DFT results

r²SCAN predicts that Hf2TiIr3Zn3 (No. 63) has a modulus of rigidity (G) of 76 GPa and a modulus of elasticity of 200 GPa. r²SCAN gives Y2TaReB8 (Pmc21) a modulus of rigidity (G) of 203 GPa and a modulus of elasticity of 470 GPa. r²SCAN predicts that TaW2 (No. 139) has a modulus of rigidity (G) of 128 GPa and a modulus of elasticity of 334 GPa. r²SCAN+rVV10 gives TlCuS (No. 129) a modulus of rigidity (G) of 12 GPa and a modulus of elasticity of 33 GPa.